Calculated properties

monoclinic BiSbTe3 in P2/m, Ge_Sb center, an ordered alloy, with the pure elements as reservoirs / rev-vdW-DF2 with HSE06 band edges (remark: an unsure finite-size correction; not checked against measurements) / energy of defect formation with the Fermi level at the gap centre: -0.01 eV / ground-state defect charge for EF − EV = Eg/2: -1 e
cubic ordered Mg0.75Cd0.25Te in P-43m, O_i center, an ordered alloy, with the pure elements as reservoirs / r2SCAN+rVV10 with HSE06 band edges (remark: a lower state may be missing; not checked against measurements) / energy of defect formation with the Fermi level at the gap centre: -1.33 eV / ground-state defect charge for EF − EV = Eg/2: -2 e
cubic ordered In0.25Al0.75As in P-43m, Au_In center, an ordered alloy, with the pure elements as reservoirs / rev-vdW-DF2 with HSE06 band edges (remark: not checked against measurements) / energy of defect formation with the Fermi level at the gap centre: 1.74 eV / ground-state defect charge for EF − EV = Eg/2: -1 e
tetragonal ordered Ga0.5Al0.5Sb in P-4m2, Br_Sb center, an ordered alloy, with the pure elements as reservoirs / rev-vdW-DF2 with HSE06 band edges (remark: not checked against measurements) / energy of defect formation with the Fermi level at the gap centre: 0.72 eV / ground-state defect charge for EF − EV = Eg/2: 2 e
hexagonal La2O3 in P-3m1, Ga on La's site, with the pure elements as reservoirs / r2SCAN with HSE06 band edges (remark: not checked against measurements) / energy of defect formation with the Fermi level at the gap centre: 4.71 eV / ground-state defect charge for EF − EV = Eg/2: 0.00 e
cubic ordered In0.25Al0.75P in P-43m, Fe_In center, an ordered alloy, with the pure elements as reservoirs / rev-vdW-DF2 with HSE06 band edges (remark: not checked against measurements) / energy of defect formation with the Fermi level at the gap centre: 1.40 eV / ground-state defect charge for EF − EV = Eg/2: 0.00 e
bixbyite yttrium sesquioxide, Ru_Y center, on the 8a site with 6 O neighbours at a mean 2.28 Å, in the growth that favours it most, with chemical potentials relative to the elements of 0 eV for Ru and -6.74 eV for Y / r2SCAN with HSE06 band edges (remark: not checked against measurements) / energy of defect formation with the Fermi level at the gap centre: 1.41 eV
tetragonal ordered AlSb0.5As0.5 in P-4m2, Ru_i center, an ordered alloy, with the pure elements as reservoirs / r2SCAN+rVV10 with HSE06 band edges (remark: a lower state may be missing; not checked against measurements) / energy of defect formation with the Fermi level at the gap centre: 1.70 eV / ground-state defect charge for EF − EV = Eg/2: 1 e
hexagonal molybdenum(IV) telluride, Cr_i center, with the pure elements as reservoirs / r2SCAN+rVV10 with HSE06 band edges (remark: a lower state may be missing; not checked against measurements) / energy of defect formation with the Fermi level at the gap centre: 1.62 eV / ground-state defect charge for EF − EV = Eg/2: 1 e
orthorhombic silicon carbodiimide nitride in Aea2, Cd_Si center, with the pure elements as reservoirs / hybrid DFT (HSE06) (remark: not checked against measurements) / energy of defect formation with the Fermi level at the gap centre: 5.27 eV / ground-state defect charge for EF − EV = Eg/2: -2 e / ΔEf(q = +2) with the Fermi energy at the VBM: 6.01 eV / ΔEf(q = -1) with the Fermi energy at the VBM: 9.38 eV / ΔEf(q = -2) with the Fermi energy at the VBM: 11.05 eV / ΔEf(q = -4) with the Fermi energy at the VBM: 21.27 eV
YAG (Y3Al5O12) in Ia-3d, Ce on Y's site, with the pure elements as reservoirs / hybrid DFT (HSE06) (remark: a hybrid suits this metal reservoir poorly; not checked against measurements) / energy of defect formation with the Fermi level at the gap centre: 0.09 eV / ground-state defect charge for EF − EV = Eg/2: 0.00 e / ΔEf(q = +1) with the Fermi energy at the VBM: -2.97 eV / ΔEf(q = 0) with the Fermi energy at the VBM: 0.09 eV / ΔEf(q = -1) with the Fermi energy at the VBM: 6.28 eV
wurtzite indium mononitride in P63mc, K_i center, with the pure elements as reservoirs / hybrid DFT (HSE06) (remark: an unsure finite-size correction; a lower state may be missing; not checked against measurements) / energy of defect formation with the Fermi level at the gap centre: 3.12 eV / ground-state defect charge for EF − EV = Eg/2: 1 e / ΔEf(q = +1) with the Fermi energy at the VBM: 2.78 eV
ferroelectric lithium metaniobate, Sr_Nb center, in the growth that favours it most, with chemical potentials relative to the elements of -6.12 eV for Sr and -7.72 eV for Nb / r2SCAN with HSE06 band edges (remark: not converged with the cell's size; not checked against measurements) / energy of defect formation with the Fermi level at the gap centre: 3.76 eV
rhombohedral lanthanum aluminium oxide in R-3c, Ca_Al center, with the pure elements as reservoirs / hybrid DFT (HSE06) (remark: not checked against measurements) / energy of defect formation with the Fermi level at the gap centre: 3.74 eV / ground-state defect charge for EF − EV = Eg/2: -1 e / ΔEf(q = +1) with the Fermi energy at the VBM: 5.41 eV / ΔEf(q = 0) with the Fermi energy at the VBM: 5.91 eV / ΔEf(q = -1) with the Fermi energy at the VBM: 6.48 eV
tetragonal hafnium(IV) oxide, Sr_Hf center, with the pure elements as reservoirs / hybrid DFT (HSE06) (remark: a hybrid suits this metal reservoir poorly; not checked against measurements) / energy of defect formation with the Fermi level at the gap centre: 3.61 eV / ground-state defect charge for EF − EV = Eg/2: -2 e / ΔEf(q = -2) with the Fermi energy at the VBM: 9.95 eV
monoclinic ordered Sc0.125Al0.875N in Cm, Pt_Al center, an ordered alloy, on the 2a site with 4 N neighbours at a mean 1.91 Å, with the pure elements as reservoirs / hybrid DFT (HSE06) (remark: a hybrid suits this metal reservoir poorly; not checked against measurements) / energy of defect formation with the Fermi level at the gap centre: 7.02 eV / ground-state defect charge for EF − EV = Eg/2: 0.00 e / ΔEf(q = +2) with the Fermi energy at the VBM: 4.41 eV / ΔEf(q = +1) with the Fermi energy at the VBM: 5.25 eV / ΔEf(q = 0) with the Fermi energy at the VBM: 7.02 eV / ΔEf(q = -1) with the Fermi energy at the VBM: 9.76 eV